Simulation summary

## ordered CaPb2Se1.5S1.5 in Pmmm
PET-OMat-S (machine-learned potential) results
elastic Debye temperature: 225.5 K

## Ag2GeTe3 in Imm2
SevenNet-0 (machine-learned potential) results
volume: 32.4 Å³ per atom